Simulation summary

Compound  Symmetry  System  Theory  Remark  Result
BiSbTe3  P21/m  isolated sheet, number of layers: 1  PBEsol+D3  -  E_vac − E_CBM 4.23 eV
V2RuFe  P4/mmm  -  PBE  -  net magnetic moment μ 0.31 Bohr magnetons per atom
BaSrTiSnO6  Pmm2  -  PBE  doubtful: it includes the strain energy of another functional's geometry  enthalpy of mixing ΔH_mix from the P4mm end members Ba2TiSnO6 and Sr2TiSnO6 4.627 meV atom⁻¹
CdZn2S3  I-4m2  -  PBE  -  lattice constant a 3.941 Å; length of lattice vector c 16.95 Å; density 4.282 g cm⁻³; average nearest-neighbour interatomic distance 2.397 Å; shortest interatomic contact 2.368 Å
MoNbSe4  P-6m2  -  rev-vdW-DF2  -  density of states within about 0.4 eV of the Fermi energy 0.398 states/eV per atom
Mg4S2SeTe  P3m1  neutral Se-on-Te antisite, 32-atom cell, from the pure elements  PBE  -  defect formation energy -0.98 eV
YLuCl6  C2  -  PBE  doubtful: it includes the strain energy of another functional's geometry  heat of formation -2.42 eV atom⁻¹
In2Ga4P2Sb3As  P1  -  r2SCAN  -  volume 26.6 Å³/atom
ordered Zr0.5Ti0.5 (10-10)  P-3m1  5.3 Å thin film  PBE  -  work function Φ 3.80 eV
ordered W0.5Mo0.5Si2  Fddd  -  PBEsol  -  density of states within about 0.4 eV of the Fermi energy 0.125 states/eV per atom
ScZn2  I41/amd  -  PBE  -  density of states within about 0.4 eV of the Fermi energy 0.645 states/eV per atom
hafnium silicate (110)  I41/amd  7.0 Å thin film  r2SCAN  doubtful: it includes the strain energy of another functional's geometry  E_surf 1.54 J/m²